DFT results

The reaction H* + H* → H2(g) (recombinative desorption) at two bonded surface atoms (Ga-H and N-H) on otherwise clean GaN(10-10), with one Si atom in the nearest like top site that isn't bonded to the site (1.32 nm² cell) was studied in ωB97M-V//r2SCAN+rVV10 (remark: not checked against measurements), where its reaction energy (to the separated products) equals 2.02 eV, its reaction energy (to the adsorbed products, before desorption) equals 1.83 eV and its desorption energy of the gaseous product equals 0.19 eV.
Within rev-vdW-DF2//r2SCAN+rVV10, HNMe2 adsorbed on fluorinated α-Al2O3(0001), with 5.1 terminal F and 5.1 bridging F per nm² (molecular adsorbate, areal density 0.73 nm⁻²) (remark: not checked against measurements; a bond of the surface opens) is found to have an adsorption energy (negative if bound) of -1.73 eV.
Within LAK on r2SCAN geometries, an O atom (of a hydroxyl; neighbours Zn at 2.04 Å (which has 4 O), Ga at 2.07 Å (5 O), Zn at 2.31 Å (4 O); H at 0.988 Å; 0.99 Å from the defect) at interstitial H (charge -1; as a hydroxyl; nearest metals Zn at 2.4 Å, Ga at 2.6 Å, Zn at 2.6 Å, Ga at 2.7 Å and Zn at 2.8 Å) in In-Ga-Zn oxide (amorphous, 1:1:4 metal atomic ratio) (remark: such values missed their lab check; a learned potential made the glass; the structure isn't a minimum in HSE06; it may ionize in a larger cell; metals trap two of the electrons, and in HSE06 such forms are almost never as stable as charge +1; includes a lasting rearrangement of the glass) is found to have a quadrupole coupling C_Q of ¹⁷O of 5.16 MHz and a field-gradient asymmetry η of 0.83.
Within HSE06 + one-dimensional multiphonon theory, the silicon vacancy neighboring a phosphorus dopant on a silicon site (V<sub>Si</sub>–P<sub>Si</sub>) in 4H-silicon carbide (hk configuration on the Si sublattice, M = 3 μB (q = 0) and 2 μB (q = -1), metastable geometry in the 0 charge state) (remark: from an extrapolated curve; other routes probably dominate; such values missed their lab check badly, and real capture can be far faster) is found to have a direct multiphonon capture cross-section at 300 K (electron capture at charge 0) of 1.3e-21 cm², a direct multiphonon capture cross-section at 150 K (electron capture at charge 0) of 1.1e-21 cm², a direct multiphonon capture cross-section at 450 K (electron capture at charge 0) of 2.5e-21 cm², a direct multiphonon capture coefficient at 300 K (electron capture at charge 0) of 2.6e-14 cm³/s and an activation energy of the capture cross-section near 300 K (electron capture at charge 0) of 0.03 eV.